product complex of the gas-phase silylation Mo(CH2CHCH2)Cp(CO)2 + SiH4 → Mo(CH2CHCH2)(SiH3)(CO)2 + CpH, multiplicity = 1 by PBE0-D3(BJ)//ωB97X-D3(BJ) (remark: not checked against measurements) → enthalpy at 298 K relative to the separated reactants 82.2 kJ/mol
clean Si(001)-2×1 terminated by a monolayer of Ge, reaction SiHCl3(g) → SiHCl2* + Cl* (dissociative adsorption; the two halves go to the two atoms of one dimer) at whichever two nearby dimer atoms give the lowest path (bare Ge and bare Ge), 2.36 nm² simulation cell by r²SCAN+rVV10 → Si-Ge distance at the transition state (a bond that the reaction forms) 2.70 Å, Cl-Ge distance at the transition state (a bond that the reaction forms) 2.52 Å, Si-Cl distance at the transition state (a bond that the reaction breaks) 2.20 Å, lower bound on the transition state's imaginary frequency 33 cm-1